r²SCAN run on model 2 of the a-SiO2/a-InGaZnO4 interface with a nearby oxygen vacancy, 5.7 Å into the a-SiO2 from interface 1 (remark: one site in one model; one charge is only metastable; the same calculation in HSE06 missed its lab check) finished: thermodynamic transition level ε(+2/+1) relative to the valence band maximum of amorphous InGaZnO4 = 1.90 eV, thermodynamic transition level ε(+1/0) relative to the valence band maximum of amorphous InGaZnO4 = -0.34 eV